DFT results

When an O atom (bonded to 3 Ga; 1.86 Å from the defect) at an O vacancy holding two H (charge +2; as one H on metal and a hydroxyl; the missing O was bonded to 3 Ga; nearest metals Ga at 2.0 Å, Ga at 2.2 Å, Ga at 2.6 Å, Ga at 3.2 Å and Ga at 3.4 Å) in amorphous In-Ga mixed oxide with a molar In-to-Ga ratio of 1:5 is calculated with r²SCAN (remark: such values missed their lab check; a learned potential made the glass), the ¹⁷O quadrupole coupling C_Q (eQV_zz/h) is 3.76 MHz and the asymmetry ηQ of the quadrupole coupling tensor is 0.57. When an O atom (bonded to 1 In, 1 Ga and 2 Zn; 3.69 Å from the defect) at interstitial H (charge -1; as a hydroxyl; nearest metals In at 2.6 Å, In at 2.6 Å, Ga at 2.7 Å, Ga at 2.8 Å and In at 2.8 Å) in InGaZnO4 in a low-density amorphous state at 5.24 g/cm³ is calculated with r²SCAN (remark: such values missed their lab check; a learned potential made the glass; metals trap two of the electrons, and in HSE06 such forms are almost never as stable as charge +1), the ¹⁷O quadrupole coupling C_Q (eQV_zz/h) is -1.92 MHz and the asymmetry ηQ of the quadrupole coupling tensor is 0.83. We ran LAK on r2SCAN geometries on an O atom (bonded to 1 In and 3 Zn at 1.92 to 2.28 Å) in a-InGaZnO (In:Ga:Zn = 1:1:2) (pristine structure from quench run 2) (remark: such values missed their lab check; a learned potential made the glass) and found that its ¹⁷O quadrupole coupling C_Q (eQV_zz/h) is -1.62 MHz. We ran HSE06 on r2SCAN geometries on an O atom (bonded to 2 Ga and 1 Zn; 3.59 Å from the defect) at interstitial H (charge -1; as a hydroxyl; nearest metals Zn at 2.4 Å, Zn at 2.5 Å, Ga at 2.5 Å, Zn at 2.8 Å and In at 3.1 Å) in a-InGaZnO (In:Ga:Zn = 1:3:2) (remark: such values missed their lab check; a learned potential made the glass; metals trap two of the electrons, and in HSE06 such forms are almost never as stable as charge +1; includes a lasting rearrangement of the glass) and found that its ¹⁷O quadrupole coupling C_Q (eQV_zz/h) is 4.94 MHz. When an O atom (bonded to 1 In and 3 Zn; 2.98 Å from the defect) at an O vacancy holding one H (charge +1; as H on metal; the missing O was bonded to 2 In and 2 Zn; nearest metals Zn at 2.2 Å, In at 2.2 Å, Zn at 2.6 Å, Zn at 2.6 Å and In at 2.7 Å) in a-InGaZnO (In:Ga:Zn = 5:1:6) is calculated with r²SCAN (remark: such values missed their lab check; a learned potential made the glass), the ¹⁷O quadrupole coupling C_Q (eQV_zz/h) is -1.46 MHz and the asymmetry ηQ of the quadrupole coupling tensor is 0.33. We ran HSE06 on r2SCAN geometries on an O atom (bonded to 2 Ga and 1 Zn; 3.17 Å from the defect) at interstitial H (charge -1; as a hydroxyl; nearest metals Ga at 2.5 Å, Ga at 2.6 Å, Ga at 2.6 Å, In at 2.7 Å and Ga at 3.4 Å) in a-InGaZnO (In:Ga:Zn = 1:2:1) (remark: such values missed their lab check; a learned potential made the glass; metals trap two of the electrons, and in HSE06 such forms are almost never as stable as charge +1; includes a lasting rearrangement of the glass) and found that its ¹⁷O quadrupole coupling C_Q (eQV_zz/h) is 4.28 MHz. When an O atom (bonded to 1 In and 3 Zn at 1.97 to 2.46 Å) in amorphous In-Zn mixed oxide with a molar In-to-Zn ratio of 1:3 (pristine structure from quench run 1) is calculated with HSE06 on r2SCAN geometries (remark: such values missed their lab check; a learned potential made the glass), the ¹⁷O quadrupole coupling C_Q (eQV_zz/h) is 4.58 MHz. When an O atom (bonded to 3 Ga; 2.84 Å from the defect) at interstitial H (charge -1; as H on metal; nearest metals Ga at 1.6 Å, Ga at 2.4 Å, Ga at 2.6 Å, Ga at 2.9 Å and Ga at 2.9 Å) in Ga2O3 (amorphous) is calculated with LAK on r2SCAN geometries (remark: such values missed their lab check; a learned potential made the glass; the structure isn't a minimum in HSE06; usually not the lowest form at this charge), the ¹⁷O quadrupole coupling C_Q (eQV_zz/h) is -4.62 MHz. We ran HSE06 on r2SCAN geometries on an O atom (bonded to 3 In and 1 Ga; 3.73 Å from the defect) at interstitial H (charge -1; as a hydroxyl; nearest metals Zn at 2.4 Å, Zn at 2.5 Å, In at 2.8 Å, In at 2.9 Å and In at 2.9 Å) in a-InGaZnO (In:Ga:Zn = 2:2:1) (remark: such values missed their lab check; a learned potential made the glass; metals trap two of the electrons, and in HSE06 such forms are almost never as stable as charge +1; includes a lasting rearrangement of the glass) and found that its ¹⁷O quadrupole coupling C_Q (eQV_zz/h) is 1.17 MHz. We ran HSE06 on r2SCAN geometries on an O atom (bonded to 3 In and 1 Zn; 3.32 Å from the defect) at an O vacancy (charge +2; the missing O was bonded to 3 In and 1 Ga; nearest metals In at 2.2 Å, In at 2.3 Å, In at 2.4 Å, Ga at 2.4 Å and In at 3.1 Å) in a-InGaZnO (In:Ga:Zn = 4:1:1) (remark: such values missed their lab check; a learned potential made the glass) and found that its ¹⁷O quadrupole coupling C_Q (eQV_zz/h) is 3.04 MHz. When an O atom (bonded to 1 In, 1 Ga and 1 Zn; 2.35 Å from the defect) at interstitial H (charge -1; as a hydroxyl; nearest metals Zn at 2.5 Å, In at 2.7 Å, In at 2.7 Å, In at 2.9 Å and Ga at 3.1 Å) in a-InGaZnO (In:Ga:Zn = 4:2:3) is calculated with HSE06 on r2SCAN geometries (remark: such values missed their lab check; a learned potential made the glass; it may ionize in a larger cell; metals trap two of the electrons, and in HSE06 such forms are almost never as stable as charge +1; the sign means little, as η is near 1), the ¹⁷O quadrupole coupling C_Q (eQV_zz/h) is -3.49 MHz. When an O atom (bonded to 2 In and 1 Ga at 1.94 to 2.12 Å) in amorphous In-Ga mixed oxide with a molar In-to-Ga ratio of 3:1 (pristine structure from quench run 4) is calculated with HSE06 on r2SCAN geometries (remark: such values missed their lab check; a learned potential made the glass), the ¹⁷O quadrupole coupling C_Q (eQV_zz/h) is 5.02 MHz. We ran HSE06 on r2SCAN geometries on an O atom (bonded to 2 Ga and 2 Zn at 1.87 to 2.12 Å) in amorphous Ga-Zn mixed oxide with a molar Ga-to-Zn ratio of 1:1 (pristine structure from quench run 1) (remark: such values missed their lab check; a learned potential made the glass) and found that its ¹⁷O quadrupole coupling C_Q (eQV_zz/h) is -3.59 MHz. We ran r²SCAN on an O atom (bonded to 1 Ga and 3 Zn; 3.00 Å from the defect) at interstitial H (charge -1; as H on metal; nearest metals Zn at 1.6 Å, Zn at 1.7 Å, Zn at 2.7 Å, Zn at 3.0 Å and Zn at 3.0 Å) in a-InGaZnO (In:Ga:Zn = 1:3:6) (remark: such values missed their lab check; a learned potential made the glass; usually not the lowest form at this charge; the sign means little, as η is near 1) and found that its ¹⁷O quadrupole coupling C_Q (eQV_zz/h) is 1.66 MHz and its asymmetry ηQ of the quadrupole coupling tensor is 0.96. We ran LAK on r2SCAN geometries on an O atom (bonded to 3 In and 1 Ga; 3.81 Å from the defect) at interstitial H (charge +1; as a hydroxyl; nearest metals In at 2.6 Å, In at 2.6 Å, In at 2.7 Å, Ga at 2.8 Å and Ga at 2.9 Å) in a-InGaZnO (In:Ga:Zn = 3:1:2) (remark: such values missed their lab check; a learned potential made the glass) and found that its ¹⁷O quadrupole coupling C_Q (eQV_zz/h) is -3.21 MHz. We ran HSE06 on r2SCAN geometries on an O atom (bonded to 2 In, 1 Ga and 1 Zn at 1.84 to 2.21 Å) in a-InGaZnO (In:Ga:Zn = 2:1:1) (pristine structure from quench run 4) (remark: such values missed their lab check; a learned potential made the glass) and found that its ¹⁷O quadrupole coupling C_Q (eQV_zz/h) is -2.71 MHz. We ran r²SCAN on an O atom (bonded to 2 In and 1 Ga; 3.19 Å from the defect) at an O vacancy (charge +2; the missing O was bonded to 2 In and 1 Ga; nearest metals In at 2.2 Å, In at 2.2 Å, Ga at 2.3 Å, Ga at 3.5 Å and Ga at 3.5 Å) in amorphous In-Ga mixed oxide with a molar In-to-Ga ratio of 1:1 (remark: such values missed their lab check; a learned potential made the glass) and found that its ¹⁷O quadrupole coupling C_Q (eQV_zz/h) is 5.64 MHz and its asymmetry ηQ of the quadrupole coupling tensor is 0.33. We ran r²SCAN on an O atom (bonded to 3 Zn at 1.89 to 1.91 Å) in amorphous In-Zn mixed oxide with a molar In-to-Zn ratio of 1:2 (pristine structure from quench run 2) (remark: such values missed their lab check; a learned potential made the glass) and found that its ¹⁷O quadrupole coupling C_Q (eQV_zz/h) is 3.92 MHz and its asymmetry ηQ of the quadrupole coupling tensor is 0.38. When an O atom (bonded to 3 In at 2.10 to 2.14 Å) in amorphous In2O3 (defect-free, quenched sample 2) is calculated with LAK on r2SCAN geometries (remark: such values missed their lab check; a learned potential made the glass), the ¹⁷O quadrupole coupling C_Q (eQV_zz/h) is 4.62 MHz. When an O atom (bonded to 1 In and 3 Zn at 1.95 to 2.11 Å) in amorphous In-Zn oxide (In:Zn = 1:1) (defect-free, quenched sample 4) is calculated with HSE06 on r2SCAN geometries (remark: such values missed their lab check; a learned potential made the glass), the ¹⁷O quadrupole coupling C_Q (eQV_zz/h) is -2.61 MHz. We ran LAK on r2SCAN geometries on an O atom (bonded to 3 In and 1 Zn at 1.96 to 2.26 Å) in a-InGaZnO (In:Ga:Zn = 3:1:1) (pristine structure from quench run 1) (remark: such values missed their lab check; a learned potential made the glass) and found that its ¹⁷O quadrupole coupling C_Q (eQV_zz/h) is -2.16 MHz.